Ag7Cu3 in No. 123, (110) facet, slab thickness = 8.1 Å by optB88-vdW (remark: doubtful: it includes the strain energy of another functional's geometry) => surface energy 1.28 J m⁻²
NiAgCu2 in I4/mmm, (100) surface, 7.5 Å film by r2SCAN => surface energy 1.59 J m⁻²
Ti2Ni3Cu in P-3m1, (11-20) surface, 4.1 Å film by optB86b-vdW (remark: doubtful: it includes the strain energy of another functional's geometry) => surface energy 2.03 J m⁻²
YAgS2 in No. 5, (100) facet, slab thickness = 10.0 Å by r2SCAN => surface energy 0.60 J m⁻²
LaLu2AlO6 in No. 31, (110) facet, slab thickness = 9.3 Å by SevenNet-0 (machine-learned potential) => surface energy 0.64 J m⁻²
Zr2TiN2 in No. 12, (010) facet, slab thickness = 6.9 Å by PBEsol => surface energy 1.78 J m⁻²
NbW4Mo in No. 38, (110) facet, slab thickness = 7.8 Å by HSE06 (remark: doubtful: it includes the strain energy of another functional's geometry) => surface energy 3.78 J m⁻²
Ac2S2Te in No. 164, (10-11) facet, slab thickness = 11.1 Å by PET-OMat-S (machine-learned potential) => surface energy 0.74 J m⁻²
PtFeO2 in R-3m, (11-20) surface, 8.3 Å film by HSE06 (remark: doubtful: it includes the strain energy of another functional's geometry) => surface energy 1.20 J m⁻²
CsVCl6 in No. 12, (010) facet, slab thickness = 10.3 Å by PET-OMAD-S (machine-learned potential) => surface energy 0.04 J m⁻²
SrLaCo in Cmcm, (001) surface, 9.8 Å film by r2SCAN => surface energy 0.52 J m⁻²
MgHf2S4 in No. 12, (001) facet, slab thickness = 5.5 Å by PBEsol => surface energy 1.73 J m⁻²
La5PSe4 in No. 139, (100) facet, slab thickness = 8.5 Å by PET-MAD-S 1.6 (machine-learned potential) => surface energy 1.11 J m⁻²
ZnCN2 in No. 122, (110) facet, slab thickness = 12.4 Å by PET-OMAD-S+D3(BJ) (machine-learned potential) => surface energy 0.50 J m⁻²
In2Ga3As4Sb in I-4m2, (100) surface, 6.3 Å film by PBEsol => surface energy 0.60 J m⁻²
KCuTe in P63/mmc, (11-20) surface, 4.4 Å film by LDA (remark: doubtful: it includes the strain energy of another functional's geometry) => surface energy 0.51 J m⁻²